Computed values

aluminium nitride (AlN), point defect Ir_Al, charge -1, spin 3/2, about C3v symmetry, nucleus: Al with 4 N at 1.89 Å, 5.12 Å from the atom with the most spin; PBEsol on HSE06 geometries; ²⁷Al nuclear quadrupole coupling constant (NQCC): 0.80 MHz; spin density integrated over the atom's Voronoi cell: 0.004 electrons
pseudomorphic Al₀.₂₅Ga₀.₇₅N/GaN(0001), N atom (bonded to 4 Ga at 1.91 to 1.97 Å; 2.6 Å from the defect's centre; 1.6 Å into the GaN from the interface at the Ga face (0001) of GaN) at an N vacancy with added F (charge 0; 2.2 Å into the GaN from the interface at the Ga face (0001) of GaN) in a stack; HSE06 ΔSCF (remark: atoms' shifts narrowly missed their lab check; one small model of the interface; the alloy is an ordered stand-in); N 1s CLS vs. the same atom with the defect absent: 0.00 eV
YAG (yttrium aluminium garnet) (Ia-3d, cubic), point defect Ce_Al, Wyckoff 16a site, 6-fold coordinated by O, mean neighbour distance 1.92 Å; hybrid DFT (HSE06) (remark: not checked against measurements); maximum stable charge state: 1 e
hydroxylated (0001) surface of wurtzite ZnO with 5.6 bridging OH groups per nm², C atom (in C2H3O2; bonded to 2 O and C) of the adsorbed product of the step OH* + AcOH → OAc* + H2O, coverage 0.92 × 10¹⁴ cm⁻²; HSE06 ΔSCF on r2SCAN+rVV10 geometries (remark: not checked against measurements; the slab has an unscreened polarization field; the product may have lower forms; less sure, as electrons probably drifted into a level that the hole pulls down); ΔEB(C 1s) relative to C coordinated by 2 O and one C in AcOH gas: -3.36 eV